DFT results

With DFT (PBEsol), we obtain for InGaAl2P4 (indium gallium aluminum phosphide) in Pm a direction-averaged hole mass mh (harmonic mean) of 0.359 m_0. With DFT-LDA, we obtain for a neutral Ni vacancy (site 1 of 2) in RuNi2AgAl4 in P4/mmm (32-atom cell) a DOS within ~0.4 eV of EF of 0.431 states/eV per atom. Calculations on the (001) face of YNbO4 (yttrium niobate) in P2/c (slab thickness = 8.0 Å) with DFT (PBE) yield an electron affinity of 3.6 eV. Calculations on MgCdZnTe3 in P63mc with HSE06@PBE yield a calculated bandgap energy of 1.8 eV. With DFT-LDA, we obtain for the (11-20) face of Pt-Ni-Al compound PtNiAl3 in P3m1 (slab thickness = 8.3 Å) a workfunction of 4.9 eV. With HSE06 hybrid DFT, we obtain for the (010) surface of Al5InP6 in Cm (5.9 Å film) an electron affinity of 5.0 eV. With PBE+D3(BJ), we obtain for the Mo_W defect (site 2 of 4) in ordered WS1.25Se0.75 in P3m1 (site fraction 1/12) an a of 3.198 Å, a c of 24.73 Å, a mean distance between the dopant and its 6 nearest neighbours of 2.465 Å and a ΔV_atom/V_atom of -0.054 %. With DFT-LDA, we obtain for spinel CdRh2O4 a ΔHf of -1.3 eV per atom.